Computed values

Within vdW-DF3-opt2, a Ba substitutional on Ta (site 2 of 2) in 6R-TaSe2 in R3m (1 out of 8) (remark: doubtful: it includes the strain energy of another functional's geometry) is found to have a substitution energy of 2.59 eV.
A Hf substitutional on Cr in C11b Cr2Al in I4/mmm (1 out of 18) was studied in SCAN+rVV10 (remark: doubtful: it includes the strain energy of another functional's geometry), where its substitution energy equals 1.17 eV.
A Cd substitutional on Sn in intermetallic Sc6PtSn2 in P31m (1 out of 12) was studied in PET-OMat-S (machine-learned potential), where its substitution energy equals 1.23 eV.
Within DFT-r2SCAN, Sb substituting for Ge (site 6 of 9) in Ge9Si7 in P3m1 (1 in 27) is found to have a substitution energy of 1.16 eV.
Cl substituting for Se (next to 2 Sc and 4 Y) in YScSe2 in P4/mmm (1 in 16) was studied in DFT (LDA) (remark: doubtful: it includes the strain energy of another functional's geometry), where its substitution energy equals 0.79 eV.
Within DFT-HSE06, a Ta substitutional on Zr (next to 2 C and 4 N) in Hf3Zr3CN3 in P1 (1 out of 9) (remark: doubtful: it includes the strain energy of another functional's geometry) is found to have a substitution energy of 1.20 eV.
P substituting for S (site 2 of 3) in In2S3 in Pbam (1 in 24) was studied in MACE-MPA-0+D3(BJ) (machine-learned potential), where its substitution energy equals 1.61 eV.
An Y substitutional on Sc in ScInGe2O7 in C2 (1 out of 4) was studied in SOGGA (remark: doubtful: it includes the strain energy of another functional's geometry), where its substitution energy equals -0.41 eV.
A N substitutional on S in WSSe in P-6m2 (1 out of 8) was studied in rev-vdW-DF2, where its substitution energy equals 1.60 eV.
An Ag substitutional on Li in ferroelectric LiNbO3 (1 out of 8) was studied in DFT-r2SCAN, where its substitution energy equals 4.14 eV.
A vanadium substitutional on In (site 2 of 2) in InSb-IV in Cmcm (1 out of 12) was studied in BEEF-vdW (remark: doubtful: it includes the strain energy of another functional's geometry), where its substitution energy equals 1.02 eV.
Within DFT-r2SCAN, a S substitutional on N (next to 2 Al, 3 In and 1 Sc) in scandium indium aluminum nitride (ScIn2AlN4) in P2/m (1 out of 16) is found to have a substitution energy of 1.57 eV.